Computed values

| Compound | Space group | Case | Theory | Remark | Result |
|---|---|---|---|---|---|
| InRhTe2 | R-3m | - | optB88-vdW | - | average DOS within approximately ±0.2 eV of the Fermi level 0.605 states/eV per atom; ⟨v$_F$⟩ 4.407 10⁵ m/s |
| orthorhombic CoNiSi$_2$ | Pmn2$_1$ | - | DFT-HSE06 | - | average DOS within approximately ±0.2 eV of the Fermi level 0.160 states/eV per atom |
| trigonal Zr$_3$S$_5$Te | P3m1 | at 6 GPa | optPBE-vdW | - | average DOS within approximately ±0.2 eV of the Fermi level 0.219 states/eV per atom |
| hexagonal Pd$_2$Cu$_3$In | P$\bar{6}$2m | - | DFT (LDA) | - | average DOS within approximately ±0.2 eV of the Fermi level 0.361 states/eV per atom |
| rhombohedral Ca$_2$PdZn$_3$ | R$\bar{3}$m | - | DFT-HSE06 | - | average DOS within approximately ±0.2 eV of the Fermi level 0.483 states/eV per atom |
| tetragonal Lu$_2$ScInO | P4/mmm | - | DFT-PBEsol | - | average DOS within approximately ±0.2 eV of the Fermi level 0.653 states/eV per atom; arithmetic mean of the Voigt and Reuss shear moduli 55.17 GPa; Young's modulus (Voigt–Reuss–Hill average) 139.8 GPa; elastic constant C$_{11}$ 180.3 GPa; elastic constant C$_{12}$ 51.39 GPa; elastic constant C$_{13}$ 68.79 GPa |
| PtPdSi4 | P4/mmm | at 5 GPa | DFT-r2SCAN | - | average DOS within approximately ±0.2 eV of the Fermi level 0.271 states/eV per atom |
| tetragonal TiAg$_5$ | P4/mmm | - | SCAN | doubtful: a missing or small moment may come from starting with too little spin, or none | average DOS within approximately ±0.2 eV of the Fermi level 0.673 states/eV per atom |
| orthorhombic Mo$_4$Rh$_3$Pt | Fmm2 | - | DFT-r2SCAN | - | average DOS within approximately ±0.2 eV of the Fermi level 0.618 states/eV per atom |
| tetragonal MgLa$_2$Y | P4mm | biaxial ε$_∥$ = +1.6%, (001) plane | DFT-HSE06 | - | average DOS within approximately ±0.2 eV of the Fermi level 1.026 states/eV per atom; ⟨v$_F$⟩ 2.987 10⁵ m/s; E$_{strain}$ 1.973 meV/atom; average in-plane stress (tensile positive) 0.665 GPa |
| FeSi | Pm-3m | -2% biaxial strain in the (110) plane | DFT-PBEsol | doubtful: the average over energy may be far from the value at the Fermi level itself, and can even change the other way | average DOS within approximately ±0.2 eV of the Fermi level 0.319 states/eV per atom |
| hexagonal CuIn | P6$_3$/mmc | -1.5% axial strain in the [1$\bar{1}$00] direction | DFT-HSE06 | - | average DOS within approximately ±0.2 eV of the Fermi level 0.381 states/eV per atom; ⟨v$_F$⟩ 12.03 10⁵ m/s |
| tetragonal WRu$_2$Ga | P4/mmm | - | DFT-PBEsol | - | average DOS within approximately ±0.2 eV of the Fermi level 0.599 states/eV per atom; ⟨v$_F$⟩ 4.904 10⁵ m/s; arithmetic mean of the Voigt and Reuss shear moduli 115.0 GPa; Young's modulus (Voigt–Reuss–Hill average) 303.2 GPa; elastic constant C$_{11}$ 401.2 GPa; elastic constant C$_{12}$ 192.1 GPa |
| Ba2MgInZn2Ga4 | C222 | -1% biaxial strain in the (001) plane | r²SCAN+rVV10+SOC | doubtful | average DOS within approximately ±0.2 eV of the Fermi level 0.397 states/eV per atom |
| BaLaAgO4 | I4mm | - | WC | - | average DOS within approximately ±0.2 eV of the Fermi level 0.255 states/eV per atom |
| trigonal BeMn$_3$Te$_4$ | P3m1 | - | PBEsol+SOC | not the ground state | average DOS within approximately ±0.2 eV of the Fermi level 0.579 states/eV per atom; maximum site-projected spin moment 4.297 Bohr magnetons; maximum absolute m$_{orb}$ over all atomic sites 0.029 Bohr magnetons |
| orthorhombic HfMo | Cmme | - | DFT-r2SCAN | - | average DOS within approximately ±0.2 eV of the Fermi level 0.978 states/eV per atom; ⟨v$_F$⟩ 3.929 10⁵ m/s |
| Ti3InN | Pmmm | on the lattice of Zr3InN | DFT-r2SCAN | - | average DOS within approximately ±0.2 eV of the Fermi level 0.775 states/eV per atom; unscreened plasma energy averaged over polarisation directions 2.674 eV; ρ$_{0λ}$ averaged over transport directions 19.39 10⁻¹⁶ Ω m² |
| NbO-type WN | - | +2% (001) biaxial strain, out-of-plane dimension fixed | DFT (LDA) | - | average DOS within approximately ±0.2 eV of the Fermi level 0.309 states/eV per atom; E$_{strain}$ 27.28 meV/atom; average in-plane stress (tensile positive) 18.71 GPa |
| cubic Ca$_3$InO | Pm$\bar{3}$m | at 6 GPa | DFT-r2SCAN | - | average DOS within approximately ±0.2 eV of the Fermi level 0.661 states/eV per atom; unscreened plasma energy averaged over polarisation directions 3.816 eV; ρ$_{0λ}$ averaged over transport directions 15.52 10⁻¹⁶ Ω m² |
| orthorhombic HfIrCu | Cmcm | - | DFT-HSE06 | - | average DOS within approximately ±0.2 eV of the Fermi level 0.465 states/eV per atom; arithmetic mean of the Voigt and Reuss shear moduli 63.02 GPa; Young's modulus (Voigt–Reuss–Hill average) 170.1 GPa; ν (Hill average) 0.350; polycrystalline longitudinal sound velocity 4.284 km/s; shear sound speed (polycrystalline) 2.060 km/s |
| tetragonal TaZn$_2$Sb | I$\bar{4}$m2 | - | PBEsol+SOC | - | average DOS within approximately ±0.2 eV of the Fermi level 0.190 states/eV per atom; ⟨v$_F$⟩ 3.572 10⁵ m/s |
| ZrPdAl | P63/mmc | on the lattice of ZrNiAl | WC | - | average DOS within approximately ±0.2 eV of the Fermi level 0.425 states/eV per atom |
| orthorhombic PtSi | - | - | r²SCAN+SOC | - | average DOS within approximately ±0.2 eV of the Fermi level 0.231 states/eV per atom |